1. HfZrO4 (space group Pc), Al on Zr's site next to N on O's site, polar orthorhombic phase, Hf and Zr in alternate (001) planes, charge +3, spin 1/2, on the O site with 1 Hf and 2 Zr at a mean 2.11 Å, about C1 symmetry: hybrid DFT (HSE06) net spin on all the Al atoms 0.02 electrons, net spin on all the Hf atoms 0.02 electrons, net spin on all the N atoms 0.58 electrons, net spin on all the O atoms 0.38 electrons, net spin on all the Zr atoms 0.00 electrons
2. Q³ α-cristobalite SiO2(101) surface (4.9 SiOH nm⁻²), band of the Si-O stretch of OH bonded to Si (mixed with the motion of the slab's own bonds; the higher in wavenumber of 2 such; one mode per cell) at the reacting site after the step Mg-O-H* + HfCl4 → Mg-O-HfCl3* + HCl (earlier: MgCp2 binds at O-H and loses Cp as CpH, then H2O replaces the grafted group's Cp with OH, releasing CpH), 1.6 nm² surface cell: DFT-PBEsol (remark: not checked against measurements; the product may have lower forms) infrared intensity (per cell, field normal to the surface) 10 km/mol
3. O vacancy near the interface of amorphous Al2O3 on single-layer WSe2, at a depth of 3.8 Å in amorphous Al2O3 from interface 2, 3-fold coordinated by Al: TASK (remark: one site in one model; one charge is only metastable; not converged with the cell's size; a lower structure may be missing; the same calculation in HSE06 missed its lab check) transition level above valence band of monolayer WSe2 (+2/+1) 2.22 eV
4. surface reaction SiHCl3_ad → SiCl3_ad + H_ad on Si-terminated MoSi2(112) (tetragonal phase) in the presence of 16.9 coadsorbed F per nm², supercell area of 1.24 nm²: harmonic transition-state theory on rev-vdW-DF2 (remark: this method missed its lab check on clean surfaces' barriers; the layer has a lower arrangement that the search missed; the surface itself rearranges; the layer rearranges into a higher form than its reference, and a lower one may exist; may include a further rebuilding of the surface; further bonds break past the saddle) log10 of the reaction probability per collision from the gas (300 °C, if the layer doesn't block it) -30.8
5. monoclinic ZrO2 (space group P21/c), Ca on Zr's site next to Ta on Zr's site, charge -1, atom: Ca with 7 O at 2.22 to 2.40 Å, part of the defect: DFT (r2SCAN) Bader charge of Ca (ground state) 1.57 e
6. reaction Al(N(CH3)2)2(CH3)* → Al(N(CH3)2)(CH3)* + N(CH3)2* on Al-terminated Al3Ti(110) precovered with 8.6 C per nm², supercell area of 1.4 nm²: optB88-vdW//rev-vdW-DF2 (remark: the same calculation in rev-vdW-DF2 missed its lab check on clean surfaces' barriers; the layer has a lower arrangement that the search missed; the surface itself rearranges; counts from the reactant's rearranged layer; may include a further rebuilding of the surface; it binds differently on the clean surface) energy of the transition state less that on the clean surface, both relative to the gas -2.31 eV
7. third intermediate in the aqueous cleavage of the Ge-N bond of GeF3-NHGe(OH)3 (a cluster model of the oxidised surface of a nitride of Ge) by HF, 3 further explicit waters, etchant at 1 mol/L, associative path; at this point: adduct: B3LYP-D4/C-PCM Ge-N distance (bond to the leaving group) 2.055 Å, Ge-O distance (new bond) 1.778 Å, angle between the new bond and the bond to the leaving group 95 degrees
8. 5-atom Mg cluster on the bare ZrN(100) surface, minimum-energy configuration found, non-reacted with the surface: r2SCAN+rVV10 (remark: this method missed its lab check; a larger cell may hold a lower, longer shape; the program warned about an electronic state) energy to detach one atom as an isolated adatom 0.52 eV
9. post-reaction complex of the gas-phase protolysis Hf(CH3O)4 + HBr → Hf(CH3O)3Br + CH3OH, multiplicity = 1: ωB97X-D3(BJ) H-O distance (bond that the reaction forms) 0.97 Å, H-O Mayer bond order (bond that the reaction forms) 0.93
10. H interstitial near the interface of SiO2 and Si0.5Ge0.5(001) strained to Si, on the a-SiO2 side, 0.4 Å from interface 2, bonds to Si: 1 at charge +1, 1 at charge -1: hybrid DFT (HSE06) (remark: one site in one model; its depth differs with its charge) net spin moment (charge state +1) 0.00 μB, length of the H atom's shortest bond, to Si (charge state +1) 1.459 Å, intrinsic atomic orbital (IAO) charge of the H atom (charge state +1) -0.13 e
11. tantalum diboride (space group P6/mmm), Ni at the B position: RPBE on r2SCAN geometries (remark: not checked against measurements) solution energy (against bulk Ni and bulk B) -0.50 eV
12. initially bare α-Al2O3(0001), then modified (O replaced by 2 Cl: 2.9 per nm²), recoil ejection of AlCl from the surface, kick along the outward normal to the group fragment of 1 Al and 1 Cl as a whole with ligands that it shared with its neighbours, which has 3 Al-O and 1 Cl-Al bonds to the surface and whose Al lies 2.31 Å below the highest atom, 1.37 nm² cell at 0 K, one trajectory after a recoil of 22.56 eV: r2SCAN molecular dynamics force pulling the fragment of 1 Al and 1 Cl back (at 6.5 fs) 6.87 eV/Å, force pulling the fragment of 1 Al and 1 Cl back (at 13.23 fs) 8.44 eV/Å, force pulling the fragment of 1 Al and 1 Cl back (at 20.39 fs) 7.72 eV/Å, force pulling the fragment of 1 Al and 1 Cl back (at 29.53 fs) 4.16 eV/Å, force pulling the fragment of 1 Al and 1 Cl back (at 39.61 fs) 2.45 eV/Å, force pulling the fragment of 1 Al and 1 Cl back (at 50.59 fs) 1.33 eV/Å
13. 2H-MoS2 (space group P63/mmc), Cl on S's site next to N on S's site, 2H polytype, at the measured lattice, charge -1, Cs symmetry, local vibrational mode: the highest of 4: RPBE harmonic wavenumber 583 cm-1
14. Al(CH3)2 adsorbed on Al/Rh-terminated RhAl(110) precovered with 8.9 C per nm², 1.01 nm² cell: rev-vdW-DF2 (remark: the surface itself rearranges; the layer rearranges into a lower form than its reference; the layer has a lower arrangement that the search missed; may include a further rebuilding of the surface; the layer is metastable) shortest bond from adsorbate Al to surface Rh 2.59 Å, shortest bond from adsorbate Al to surface Al 2.86 Å, shortest bond from adsorbate C to surface Al 2.06 Å, longest Al-C bond length within the adsorbate 2.30 Å, longest C-H bond length within the adsorbate 1.11 Å
15. monoclinic HfO2(-111) fluorinated to 18.3 F atoms/nm², surface Hf atom (bonded to 4 F and 4 O; 2.2 Å below the adsorbate-free surface's top heavy atom; one of 2 alike) beside intact adsorbed benzotriazole, adsorbate coverage of 0.76 per nm²: r2SCAN+rVV10 (remark: the surface is metastable, as it has a lower form; a bond of the surface opens) shortest bond length Hf-F 1.91 Å, longest bond length Hf-F 2.26 Å, shortest bond length Hf-O 2.10 Å, longest bond length Hf-O 2.30 Å
16. bixbyite indium(III) oxide, Te at the O position, overall spin moment 1 μB when the defect charge is +1, 0 μB when it is 0: hybrid DFT (HSE06) (remark: one charge is never the lowest (negative U)) mass-weighted displacement ΔQ between the charge states (+1/0) 6.00 amu^½ Å, largest displacement of an atom between the charge states (+1/0) 0.36 Å
17. RuCl2(CO)(a) → RuCl2(a) + CO(a), RuAl(110), Al/Ru termination: rev-vdW-DF2 (remark: this method puts whole depositions too far uphill) reaction energy (each species adsorbed separately) -0.17 eV
18. a single Mg adatom on Mo(211): r2SCAN+rVV10 (remark: this method missed its lab check on barriers; the slab's magnetism may be an artefact) hopping diffusion barrier in the second easiest direction 1.195 eV
19. aluminum antimonide (space group F-43m), Cu at the Al position: r2SCAN+rVV10 with HSE06 band edges (remark: a charge may not be stable; a further charge may be stable; this method missed its lab check) highest stable charge 0.00 e
20. rutile SnO2(110) bearing terminal and bridging OH at 4.7 and 4.7 nm⁻² respectively, surface O atom (bonded to 2 Sn, and to Sn of the adsorbate; 0.7 Å below the adsorbate-free surface's top heavy atom) beside the adsorbed product of the step O-H* + O-Sn(NMe2)3* → (O)2Sn(NMe2)2* + HNMe2 (earlier: Sn(NMe2)4 binds at O-H and loses NMe2 as HNMe2), adsorbate coverage of 0.78 per nm²: HSE06 ΔSCF on r2SCAN+rVV10 geometries (remark: its lab check passed, but had no case like this; the product may have lower forms) core-level O 1s binding energy (from the vacuum level of the adsorbate-free surface, calibrated to one measured line) 536.55 eV, core-level O 1s binding-energy shift (relative to the substrate's own line) 0.51 eV
21. fivefold site on the (100) surface of ScF3, reaction Sc* + 3 F* + 2 Hacnac(g) → Sc vacancy + ScF(acnac)2(g) + 2 HF(g) (acnac = 4-iminopent-2-en-2-olate) at a top Sc atom (originally bonded to 5 F), 1.62 nm² supercell: rev-vdW-DF2//r2SCAN+rVV10 (remark: r2SCAN+rVV10 missed its lab check on which materials etch; includes a rearrangement of the surface; the vacancy's form may be peculiar to r2SCAN+rVV10) overall reaction energy per atom removed 4.56 eV
22. interstitial Cu near the interface of amorphous HfO2 on amorphous In3GaZn2O8, 0.5 Å into the amorphous In3GaZn2O8 from interface 2, bonded to 4 O + 1 Zn at charge +3, bonded to 2 O + 1 Zn at charge +1: hybrid DFT (HSE06) (remark: one site in one model; shallow levels aren't counted; includes a wider rearrangement of the stack) stable charge with the Fermi level at the VBM of amorphous In3GaZn2O8 3 e, stable charge with the Fermi level at the CBM of amorphous In3GaZn2O8 2 e
23. IGZO (space group P2/m), Zn–Hf defect pair (Zn_Ga–Hf_In), Ga and Zn ordered in rows, charge +1, spin 1/2, on the In site with 6 O at a mean 2.19 Å, about Cs symmetry, nucleus: Ga with 5 O at 1.88 to 1.99 Å, 1.94 Å from the atom with the most spin: DD-PBE0 on HSE06 geometries (remark: the isotropic part lacks core polarization) isotropic ⁶⁹Ga hyperfine coupling a -66.8 MHz, axial ⁶⁹Ga hyperfine coupling b (A∥ = a + 2b) 1.09 MHz
24. MgO:Zn (rock salt, 2 Zn_Mg in 16 f.u.), one quasi-random cell, stress-free, space group Fmmm: DFT-PBEsol (remark: not checked against measurements) theoretical band gap 3.85 eV
25. Si(110) with every atop Si site capped by one H atom, ordered monolayer of the alkene C10H20 (Si-H* + R-CH=CH2 → Si-CH2CH2R*, R = octyl), packing density 3.19 molecules/nm², 2 per supercell: optB88-vdW on rev-vdW-DF2 geometries (remark: this kind of calculation missed its lab check; such changes were mostly too negative) change in work function on coating (the step in the vacuum level, with no band bending) -0.54 eV
26. zincblende indium(III) phosphide, vacancy–C defect pair (v_P–C_P), charge +1, spin 1/2, about Cs symmetry, nucleus: P with 4 In at 2.53 to 2.58 Å, 2.53 Å from the atom with the most spin: DD-PBE0 on HSE06 geometries (remark: this charge is never the stable one; the isotropic part lacks core polarization) isotropic ³¹P hyperfine coupling a 23.8 MHz, axial ³¹P hyperfine coupling b (A∥ = a + 2b) 13.6 MHz
27. hafnium diboride (space group P6/mmm), AlB2-type, uniaxial tension along [0001], other stress components relaxed: DFT (r2SCAN) volume change (at 15% tensile strain) 10.5 %, volume change (at 17.5% tensile strain) 12.4 %, volume change (at 20% tensile strain) 14.3 %, volume change (at 22.5% tensile strain) 16.2 %, volume change (at 25% tensile strain) 18.3 %, volume change (at 27.5% tensile strain) 20.4 %
28. reaction Ti(N(CH3)2)2Cl2* → Ti(CH3NCH2)(N(CH3)2)Cl2* + H* on Al-terminated γ-TiAl(110) precovered with 5.8 C2H5 per nm², supercell area of 1.37 nm²: optB88-vdW//rev-vdW-DF2 (remark: the same calculation in rev-vdW-DF2 missed its lab check on clean surfaces' barriers; the surface itself rearranges; may include a further rebuilding of the surface; it binds differently on the clean surface) energy of the transition state less that on the clean surface, both relative to the gas 2.20 eV
29. an O vacancy near the interface of amorphous ZrO2 on amorphous SiO2, 4.1 Å into the amorphous SiO2 from interface 2, at a site bonded to 2 Si: HISS (remark: one site in one model; not converged with the cell's size; the same calculation in HSE06 missed its lab check) transition level above valence band of amorphous ZrO2 (+2/0) 2.73 eV
30. wurtzite gallium(III) nitride (space group P63mc), Ca–Be defect pair (Ca_Ga–Be_Ga), charge -1, spin 1/2, about C1 symmetry, nucleus: N with 1 Be at 1.79 Å and 3 Ga at 1.94 to 1.95 Å, 2.65 Å from the atom with the most spin: hybrid DFT (HSE06) isotropic ¹⁴N hyperfine coupling a 15.5 MHz, axial ¹⁴N hyperfine coupling b (A∥ = a + 2b) 4.79 MHz, quadrupole coupling eQVzz/h of ¹⁴N -0.79 MHz, field-gradient asymmetry η 0.50, net spin on the atom (in its Voronoi cell) 0.090 electrons, net s spin on the atom (in its PAW sphere) 0.006 electrons
31. amorphous In-Ga-Zn oxide (In:Ga:Zn = 1:4:1), O atom (bonded to 1 In and 2 Ga at 1.84 to 2.23 Å), defect-free, quenched sample 4: DFT (r2SCAN) (remark: such values missed their lab check; a learned potential made the glass) quadrupole coupling C_Q of ¹⁷O 5.12 MHz, field-gradient asymmetry η 0.04
32. amorphous In-Ga-Zn oxide (In:Ga:Zn = 2:1:3), In atom (bonded to 5 O at 2.06 to 2.30 Å), defect-free, quenched sample 4: HSE06 on r2SCAN geometries (remark: such values missed their lab check, which had only other elements; a learned potential made the glass) quadrupole coupling C_Q of ¹¹⁵In -277 MHz